DFT results

Calculations on gaseous NbPhF4⁺ (doublet, cation of: tetrafluoro(phenyl)niobium) with ωB97X-D3(BJ) yield a Hirshfeld spin population on each F atom of 0.00.